Calculated properties

Within r2SCAN+rVV10, CuAu(101)/ilmenite-structured ZnTiO₃(0001) (remark: this method failed a lab check: a work of adhesion's change between two substrates) is found to have an interfacial work of separation of 1.11 J m⁻², an adhesion energy Wad (capped at twice the metal's surface energy) of 1.11 J m⁻² and a θc of 102 degrees.
Within HSE06 with r2SCAN's spin-orbit shift, a bilayer with GeH on top of MoSi₂N₄ is found to have a calculated bandgap of MoSi₂N₄ of 2.396 eV and a calculated bandgap of GeH of 1.952 eV.
Within HSE06 + spin-orbit coupling, Zn0.125Cd0.875S/CdSe on InP(001) is found to have a ΔEc (CdSe relative to Zn₀.₁₂₅Cd₀.₈₇₅S) of -0.207 eV, a ΔEv (Zn₀.₁₂₅Cd₀.₈₇₅S relative to CdSe) of -0.610 eV, a calculated bandgap of Zn₀.₁₂₅Cd₀.₈₇₅S of 2.121 eV and a calculated bandgap of CdSe of 1.304 eV.
Within dielectric-dependent PBE0, a film of Ti₀.₈In₀.₂O₁.₃₈N₀.₃₅ on Si (remark: a learned potential made the glass; this method failed its lab check) is found to have a calculated Eg of the dielectric of 3.535 eV.
TiN(001)/ilmenite-structured MgTiO₃(101̄4) was studied in r2SCAN+rVV10 (remark: this method failed a lab check: a work of adhesion's change between two substrates), where its interfacial work of separation equals 0.85 J m⁻², its adhesion energy Wad (capped at twice the metal's surface energy) equals 0.85 J m⁻² and its θc equals 122 degrees.
N incorporated on Ge or Si sites at the boundary between the Ge layer and the underlying Si(001) (1.69×10¹⁴ per cm²) was studied in r²SCAN (remark: another sort of site lies lower), where its impurity energy at the interface relative to the Si interior equals -0.04 eV, its impurity energy at the interface relative to the Ge interior equals -0.50 eV and its solute energy difference (germanium interior minus silicon interior) equals 0.46 eV.
Within r2SCAN+rVV10, a film of I4/mmm NbGa₃(001) on C2/m As₂Te₃(001) is found to have a d_min (film–substrate) of 2.54 Å and an interfacial dipole shift of 0.19 eV.
CuAu(101)/B-terminated aluminium diboride-structured ScB₂(112̄1) was studied in r2SCAN+rVV10, where its interfacial work of separation equals 2.99 J m⁻², its adhesion energy Wad (capped at twice the metal's surface energy) equals 2.81 J m⁻², its θc equals 0 degrees and its equilibrium interfacial distance d0 equals 1.71 Å.
Within r2SCAN+rVV10 with HSE06 band edges, a F4̄3m InSb(111)A/Fm3̄m ZrO₂(111) junction is found to have a ΔEv (InSb relative to ZrO₂) of 4.17 eV and a ΔEc (InSb relative to ZrO₂) of -0.73 eV.
I-42d CuGaSe2(110) on F-43m AlAs(110) was studied in r2SCAN+rVV10 with HSE06 band edges (remark: this method missed its lab check), where its ΔEc (CuGaSe₂ relative to AlAs) equals -0.42 eV.
Within r2SCAN+rVV10, a film of P6̄m2 NbN(101̄0) on P2₁/c Ba₃P₁₄(011) (remark: this method failed a lab check: work of separation) is found to have an interfacial work of separation of 0.51 J m⁻².
Fd-3m Gd2Ti2O7(110) on Fd-3m Ge(110) was studied in r2SCAN+rVV10, where its interfacial work of separation equals 0.79 J m⁻², its d_min (film–substrate) equals 1.92 Å and its interfacial dipole shift equals -1.38 eV.
a Ccce AuSn₄(001)/Fm3̄m RbBr(100) Schottky contact was studied in r2SCAN+rVV10 with HSE06 band edges (remark: this method failed a lab check: a barrier's change between two metals on one substrate), where its φBn equals 2.58 eV and its φBp equals 2.78 eV.
a film of R3̄c Ti₂O₃(011̄2) on Pmc2₁ AlInN₂(010) [wurtzite (10-10)] was studied in r2SCAN+rVV10 (remark: this method failed a lab check: work of separation), where its interfacial work of separation equals 1.92 J m⁻².
Within HSE, Si→Ge substitution at the Ti₅Si₃(0001)/Si(111) junction interface (1.95×10¹⁴ per cm²) (remark: another sort of site lies lower; the contact is strongly strained; an idealized interface; the same calculation in r2SCAN failed its lab check) is found to have an impurity energy at the interface relative to the Si interior of -0.11 eV, an interfacial segregation energy relative to bulk Ti₅Si₃ of -0.15 eV and a dopant energy difference (Ti₅Si₃ interior minus Si interior) of 0.04 eV.
P63/mmc Nd(0001) on Fm-3m TiN(100) was studied in r2SCAN+rVV10, where its interfacial work of separation equals 2.00 J m⁻², its d_min (film–substrate) equals 2.47 Å and its contact potential Vc equals 0.59 eV.
the amorphous-SiO₂/mostly crystalline HfO₂ interface with an oxide layer of Al and Ho in a 50:50 ratio at a dose of 10.9×10¹⁴ cations per cm² was studied in r²SCAN (remark: a learned potential made the glass; this method failed its lab check), where its threshold voltage shift equals -0.282 V, its change in thickness on adding the layer equals 3.296 Å and its E_form per cation w.r.t. crystalline oxide equals 0.136 eV.
Within r²SCAN, the GdSi₂/SiGe(100) interface is found to have a specific interfacial energy of 0.60 J m⁻².
Within r2SCAN+rVV10 with HSE06 band edges, a bilayer with GaSe on top of GeH is found to have a ΔEc (GaSe relative to GeH) of -0.190 eV.
P42/nmc HfO2(101) on R-3m TlBiS2(0001) was studied in r2SCAN+rVV10, where its interfacial work of separation equals 0.26 J m⁻², its d_min (film–substrate) equals 2.80 Å and its interfacial dipole shift equals 0.38 eV.
Within r2SCAN+rVV10, Y(0001)/rutile-structured SnO₂(100) (remark: the interface didn't stay intact; this method failed its lab check) is found to have an interfacial work of separation of 6.03 J m⁻², an adhesion energy Wad (capped at twice the metal's surface energy) of 2.42 J m⁻² and a θc of 0 degrees.
a F4̄3m GaP(110)/F4̄3m GaAs(110) junction was studied in r2SCAN+rVV10 (remark: this method missed its lab check), where its ΔEc (GaP relative to GaAs) equals 0.32 eV.
the VPd₃/β-Ga₂O₃(2̄01) interface was studied in r²SCAN, where its specific interfacial energy equals 1.18 J m⁻².
Within r2SCAN+rVV10, Cmcm Pd3Te2(010) on Pm-3m Ca3PN(110) (remark: this method failed a lab check: work of separation) is found to have an interfacial work of separation of 1.56 J m⁻².